Simulation summary

With LAK on r²SCAN geometries, we obtain for InGaZnO4 (R3m) containing 3.1×10²¹ cm⁻³ of Ta_In defects (25% of In sites) (host crystal with unmixed Ga and Zn layers at its undoped r2SCAN lattice constants, regularly spaced neutral dopants, without spin-orbit effects) (remark: not checked against measurements) a Fermi level position above the conduction band edge of the undoped host in the rigid-band approximation (RBA) at the same electron count of 1.952 eV and a density of states at the Fermi energy for a rigid-band model of the pristine host with equal electron density of 3.4e+21 per eV per cm³.
Calculations on β-Ga2O3 (C2/m) containing Hf_Ga defects at 9.5×10²⁰ cm⁻³ (2.5% of all Ga sites) (periodically repeated neutral dopants, site with 6 O neighbors, r2SCAN lattice constants of the pristine host, no SOC) with LAK on r²SCAN geometries (remark: not checked against measurements) yield a Fermi level position above the conduction band edge of the undoped host in the rigid-band approximation (RBA) at the same electron count of 1.024 eV and a density of states at the Fermi energy for a rigid-band model of the pristine host with equal electron density of 1.7e+21 per eV per cm³.
With HSE06 on r²SCAN geometries, we obtain for Hf-doped β-Ga2O3 (C2/m, 8.33% of Ga sites substituted, 3.2×10²¹ cm⁻³) (periodically repeated neutral dopants, site with 6 O neighbors, r2SCAN lattice constants of the pristine host, no SOC) (remark: not checked against measurements) a Fermi level position above the CBM of 1.893 eV.
With LAK on r²SCAN geometries, we obtain for crystalline germanium (Fd-3m) with 2.0×10²⁰ cm⁻³ of arsenic impurities occupying 0.463% of the lattice sites (periodic charge-neutral doping, pristine r2SCAN lattice constants, SOC not included, using the L-valley conduction band edge) (remark: not checked against measurements; the sampled k-points may miss some valleys) an εF − εc for the undoped host with a jellium background at matched electron concentration of 0.194 eV.
Calculations on 3C-SiC (F-43m) with P on 3.12% of the Si sites (1.5×10²¹ cm⁻³) (periodic array of neutral dopants, at the undoped r2SCAN lattice, no spin-orbit coupling) with r²SCAN (remark: not checked against measurements) yield a Fermi level position above the CBM of 0.626 eV.
With HSE06 on r²SCAN geometries, we obtain for GaAs (F-43m) at 6.25% Si occupancy of the Ga site (1.4×10²¹ Si atoms per cm³) (periodically repeated neutral dopants, lattice constants fixed at the undoped r2SCAN values, no SOC) (remark: not checked against measurements; the sampled k-points may miss some valleys) an εF − εc for the undoped host with a jellium background at matched electron concentration of 0.833 eV.
Calculations on InGaZnO4 (R3m) containing 1.4×10²¹ cm⁻³ of Ti_Ga defects (11.1% of Ga sites) (host crystal with unmixed Ga and Zn layers at its undoped r2SCAN lattice constants, regularly spaced neutral dopants, without spin-orbit effects) with TASK on r²SCAN geometries (remark: not checked against measurements; dopant states pin the Fermi level, so the carrier count is an estimate) yield a Fermi level position above the conduction band edge of the undoped host in the rigid-band approximation (RBA) at the same electron count of 1.112 eV and a density of states at the Fermi energy for a rigid-band model of the pristine host with equal electron density of 1.9e+21 per eV per cm³.
Calculations on 3C-SiC (F-43m) containing 3.0×10²¹ cm⁻³ of substitutional Sb_Si (6.25% of the Si sublattice) (periodically repeated neutral dopants, lattice constants fixed at the undoped r2SCAN values, no SOC) with r²SCAN (remark: not checked against measurements) yield a Fermi level position above the CBM of 0.935 eV.
With LAK on r²SCAN geometries, we obtain for InAs (F-43m) at 6.25% S occupancy of the As site (1.1×10²¹ S atoms per cm³) (neutral dopant repeated periodically, cell clamped at the dopant-free r2SCAN+rVV10 lattice, SO coupling ignored) (remark: not checked against measurements; the sampled k-points may miss some valleys) an εF − εc for the undoped host with a jellium background at matched electron concentration of 1.318 eV.
With LAK on r²SCAN geometries, we obtain for β-Ga2O3 (C2/m) containing Zr_Ga defects at 9.5×10²⁰ cm⁻³ (2.5% of all Ga sites) (periodically repeated neutral dopants, site with 6 O neighbors, r2SCAN lattice constants of the pristine host, no SOC) (remark: not checked against measurements) a Fermi level position above the conduction band edge of the undoped host in the rigid-band approximation (RBA) at the same electron count of 1.024 eV and a density of states at the Fermi energy for a rigid-band model of the pristine host with equal electron density of 1.7e+21 per eV per cm³.
Calculations on β-Ga2O3 (C2/m) containing Si_Ga defects at 6.3×10²⁰ cm⁻³ (1.67% of all Ga sites) (periodically repeated neutral dopants, site with 4 O neighbors, r2SCAN lattice constants of the pristine host, no SOC) with TASK on r²SCAN geometries (remark: not checked against measurements) yield an εF − εc for the undoped host with a jellium background at matched electron concentration of 0.776 eV.
With LAK on r²SCAN geometries, we obtain for 3C-SiC:Te (F-43m, 1.56% of Si sites, [Te] = 7.6×10²⁰ cm⁻³) (periodically repeated neutral dopants, lattice constants fixed at the undoped r2SCAN values, no SOC) (remark: not checked against measurements) an εF − εc for the undoped host with a jellium background at matched electron concentration of 0.631 eV.
With r²SCAN, we obtain for hexagonal SiC (4H, P6₃mc) containing 7.6×10²⁰ As atoms/cm³ in place of 1.56% of the Si atoms (neutral dopant in a periodic supercell, quasi-cubic site with 4 C neighbors, undoped r2SCAN lattice parameters, 3m site symmetry, without SOC) (remark: not checked against measurements; another form is close in energy, and other methods may prefer it) a Fermi level position above the CBM of 0.274 eV.
With LAK on r²SCAN geometries, we obtain for P6_3mc ZnO with a substitutional Si_Zn concentration of 8.8×10²⁰ cm⁻³ (2.08% of Zn sites) (periodically repeated neutral dopants, lattice constants fixed at the undoped r2SCAN values, no SOC) (remark: not checked against measurements) a Fermi level position above the conduction band edge of the undoped host in the rigid-band approximation (RBA) at the same electron count of 1.437 eV and a density of states at the Fermi energy for a rigid-band model of the pristine host with equal electron density of 2.6e+21 per eV per cm³.
With r²SCAN, we obtain for Sn-substituted R3m InGaZnO4 (Ga-site fraction 6.25%, dopant density 7.7×10²⁰ cm⁻³) (host crystal with unmixed Ga and Zn layers at its undoped r2SCAN lattice constants, regularly spaced neutral dopants, without spin-orbit effects) (remark: not checked against measurements) a Fermi level position above the conduction band edge of the undoped host in the rigid-band approximation (RBA) at the same electron count of 1.000 eV and a density of states at the Fermi energy for a rigid-band model of the pristine host with equal electron density of 1.5e+21 per eV per cm³.
Calculations on Zr-substituted R3m InGaZnO4 (Ga-site fraction 4%, dopant density 4.9×10²⁰ cm⁻³) (host crystal with unmixed Ga and Zn layers at its undoped r2SCAN lattice constants, regularly spaced neutral dopants, without spin-orbit effects) with LAK on r²SCAN geometries (remark: not checked against measurements) yield a Fermi level position above the CBM of 0.746 eV.
Calculations on InGaZnO4 (R3m) containing 1.4×10²¹ cm⁻³ of Sn_In defects (11.1% of In sites) (host crystal with unmixed Ga and Zn layers at its undoped r2SCAN lattice constants, regularly spaced neutral dopants, without spin-orbit effects) with HSE06 on r²SCAN geometries (remark: not checked against measurements) yield an εF − εc for the undoped host with a jellium background at matched electron concentration of 1.374 eV.
Calculations on SnO2:Br (P42/mnm, 2.08% of the O sublattice, [Br] = 1.1×10²¹ cm⁻³) (periodic array of neutral dopants, at the undoped r2SCAN lattice, site symmetry m, no spin-orbit coupling) with r²SCAN (remark: not checked against measurements; another form is close in energy, and other methods may prefer it) yield a Fermi level position above the conduction band edge of the undoped host in the rigid-band approximation (RBA) at the same electron count of 1.293 eV and a density of states at the Fermi energy for a rigid-band model of the pristine host with equal electron density of 1.8e+21 per eV per cm³.
Calculations on heavily antimony-doped Si3Ge (P-4m2) with 4.17% silicon-site substitution (1.5×10²¹ cm⁻³) (ordered alloy, periodic array of neutral dopants, site beside 2 Si and 2 Ge, at the undoped r2SCAN lattice, site symmetry mm2, no spin-orbit coupling) with LAK on r²SCAN geometries (remark: not checked against measurements; another form is close in energy, and other methods may prefer it; the sampled k-points may miss some valleys) yield an εF − εc for the undoped host with a jellium background at matched electron concentration of 0.492 eV.
Calculations on Ge-site P-doped Si3Ge (P-4m2, P/(P+Ge) = 3.12%, N_P = 3.8×10²⁰ cm⁻³) (atomically ordered alloy, neutral dopants on a regular lattice, r2SCAN cell of the dopant-free crystal, SOC off) with HSE06 on r²SCAN geometries (remark: not checked against measurements) yield a Fermi level position above the conduction band edge of the undoped host in the rigid-band approximation (RBA) at the same electron count of 0.297 eV and a density of states at the Fermi energy for a rigid-band model of the pristine host with equal electron density of 3e+21 per eV per cm³.
Calculations on crystalline silicon (Fd-3m) with 7.7×10²⁰ cm⁻³ of bismuth impurities occupying 1.56% of the lattice sites (periodically repeated neutral dopants, lattice constants fixed at the undoped r2SCAN values, no SOC) with TASK on r²SCAN geometries (remark: not checked against measurements) yield an εF − εc for the undoped host with a jellium background at matched electron concentration of 0.248 eV.
Calculations on 3C-SiC (F-43m) containing 1.8×10²¹ cm⁻³ of substitutional Sb_C (3.7% of the C sublattice) (periodically repeated neutral dopants, lattice constants fixed at the undoped r2SCAN values, no SOC) with LAK on r²SCAN geometries (remark: not checked against measurements) yield a Fermi level position above the CBM of 0.604 eV.
Calculations on Ge-substituted R3m InGaZnO4 (Zn-site fraction 6.25%, dopant density 7.7×10²⁰ cm⁻³) (host crystal with unmixed Ga and Zn layers at its undoped r2SCAN lattice constants, regularly spaced neutral dopants, without spin-orbit effects) with LAK on r²SCAN geometries (remark: not checked against measurements) yield a Fermi level position above the CBM of 1.392 eV.
Calculations on Si3Ge (P-4m2) with As on 2.08% of the Ge sites (2.5×10²⁰ cm⁻³) (ordered alloy, periodic array of neutral dopants, at the undoped r2SCAN lattice, no spin-orbit coupling) with r²SCAN (remark: not checked against measurements; the sampled k-points may miss some valleys) yield an εF − εc for the undoped host with a jellium background at matched electron concentration of 0.252 eV.
With LAK on r²SCAN geometries, we obtain for InP (F-43m) with Te on 3.12% of the P sites (6.1×10²⁰ cm⁻³) (periodic array of neutral dopants, at the undoped r2SCAN+rVV10 lattice, no spin-orbit coupling) (remark: not checked against measurements; the sampled k-points may miss some valleys) a Fermi level position above the CBM of 0.808 eV.
With LAK on r²SCAN geometries, we obtain for 4H-SiC (P63mc) with Sb on 2.08% of the C sites (1.0×10²¹ cm⁻³) (periodic array of neutral dopants, site beside 4 Si (hexagonal), at the undoped r2SCAN lattice, site symmetry 3m, no spin-orbit coupling) (remark: not checked against measurements; another form is close in energy, and other methods may prefer it) a Fermi level position above the conduction band edge of the undoped host in the rigid-band approximation (RBA) at the same electron count of 0.324 eV and a density of states at the Fermi energy for a rigid-band model of the pristine host with equal electron density of 6.7e+21 per eV per cm³.
Calculations on Si3Ge (P-4m2) with Sb on 2.08% of the Ge sites (2.5×10²⁰ cm⁻³) (ordered alloy, periodic array of neutral dopants, at the undoped r2SCAN lattice, no spin-orbit coupling) with LAK on r²SCAN geometries (remark: not checked against measurements; the sampled k-points may miss some valleys) yield an εF − εc for the undoped host with a jellium background at matched electron concentration of 0.225 eV.
With TASK on r²SCAN geometries, we obtain for F-43m InAs containing 6.6×10²⁰ cm⁻³ of Sn_In defects (3.7% of In sites) (neutral dopant repeated periodically, cell clamped at the dopant-free r2SCAN+rVV10 lattice, SO coupling ignored) (remark: not checked against measurements; the band is ill-defined at some k-points; the Fermi level is uncertain; the sampled k-points may miss some valleys) a Fermi level position above the CBM of 1.344 eV.
Calculations on crystalline germanium (Fd-3m) with 8.1×10²⁰ cm⁻³ of bismuth impurities occupying 1.85% of the lattice sites (periodic charge-neutral doping, pristine r2SCAN lattice constants, SOC not included, using the L-valley conduction band edge) with HSE06 on r²SCAN geometries (remark: not checked against measurements) yield a Fermi level position above the conduction band edge of the undoped host in the rigid-band approximation (RBA) at the same electron count of 0.428 eV and a density of states at the Fermi energy for a rigid-band model of the pristine host with equal electron density of 5e+21 per eV per cm³.
Calculations on SnO2:H (P42/mnm, 2.08% of the O sublattice, [H] = 1.1×10²¹ cm⁻³) (periodically repeated neutral dopants, lattice constants fixed at the undoped r2SCAN values, no SOC) with TASK on r²SCAN geometries (remark: not checked against measurements) yield an εF − εc for the undoped host with a jellium background at matched electron concentration of 1.215 eV.
Calculations on F-43m InAs containing 6.6×10²⁰ cm⁻³ of S_As defects (3.7% of As sites) (neutral dopant repeated periodically, cell clamped at the dopant-free r2SCAN+rVV10 lattice, SO coupling ignored) with TASK on r²SCAN geometries (remark: not checked against measurements; the Fermi level is uncertain; the sampled k-points may miss some valleys) yield a Fermi level position above the CBM of 1.312 eV.
Calculations on In2O3:Ti (Ia-3, [Ti] = 9.5×10²⁰ cm⁻³, 3.12% of In sites) (periodic supercell, dopant charge state q = 0, site next to 6 O, undoped r2SCAN cell parameters, site point group 2, SOC not included) with r²SCAN (remark: not checked against measurements; another form is close in energy, and other methods may prefer it) yield a Fermi level position above the conduction band edge of the undoped host in the rigid-band approximation (RBA) at the same electron count of 1.207 eV and a density of states at the Fermi energy for a rigid-band model of the pristine host with equal electron density of 1.6e+21 per eV per cm³.